Computed values

N vacancy near the interface of Si3N4 on the polar faces of Al0.25Ga0.75N, 3.9 Å into the Al0.25Ga0.75N from interface 1, the metal face, (0001), of Al0.25Ga0.75N against Si3N4, total charge +1, reaction: the N vacancy + H2 → 2 H on its cations; HISS + transition-state theory with a kT/h prefactor (remark: one path at one site in one model; not checked against measurements); common logarithm of the zero-point-corrected back-reaction rate in s⁻¹ at 125 °C: -19.3; common logarithm of the zero-point-corrected back-reaction rate in s⁻¹ at 400 °C: -5.9
regular O atom near the interface of SiO2 on Si0.75Ge0.25(001) strained to Si, 0.5 Å into the amorphous SiO2 from interface 2, total charge +1, reaction: H in a bond of the channel → H on the interface's O; r2SCAN + transition-state theory with a kT/h prefactor (remark: one path at one site in one model; an end point may not be fully relaxed; not checked against measurements); common logarithm of the zero-point-corrected back-reaction rate in s⁻¹ at 125 °C: 2.5; common logarithm of the zero-point-corrected back-reaction rate in s⁻¹ at 400 °C: 7.0
a Ge dangling bond (backed by two Ge and one O) near the interface of HfO2 on Ge(001), 0.4 Å into the Ge from interface 2, the lower (001) face of Ge against HfO2, total charge 0, reaction: Ge-H + H′2 → Ge-H′ + HH′; r2SCAN+rVV10 + transition-state theory with a kT/h prefactor (remark: one path at one site in one model; an end point may not be fully relaxed; more than one step, with one saddle converged; not checked against measurements); common logarithm of the zero-point-corrected back-reaction rate in s⁻¹ at 125 °C: 5.7; common logarithm of the zero-point-corrected back-reaction rate in s⁻¹ at 400 °C: 8.9
near-interface Si dangling bond backed by three Si, SiO2 on Si(001), 0.7 Å into the Si from interface 2, total charge +1, reaction: Si-H → bare Si + H in a nearby bond; r2SCAN + transition-state theory with a kT/h prefactor (remark: one path at one site in one model; the products have a lower arrangement; the same calculation in HSE06 missed its lab check); common logarithm of the zero-point-corrected back-reaction rate in s⁻¹ at 125 °C: 10.1; common logarithm of the zero-point-corrected back-reaction rate in s⁻¹ at 400 °C: 11.5